Computed values

| crystal | system | method | remark | ²⁹Si isotropic hyperfine coupling constant [MHz] | ²⁹Si dipolar hyperfine coupling T (A∥ = a_iso + 2T) [MHz] |
|---|---|---|---|---|---|
| Si | Ge–Zn complex (Ge_Si–Zn_Si), charge 0, spin 1, about Cs symmetry, nucleus: Si with 4 Si at 2.36 to 2.37 Å, 7.73 Å from the atom with the most spin, mean of 2 alike | PBEsol on HSE06 geometries | the ground state is unsure; the isotropic part lacks core polarization | -5.02 | -1.94 |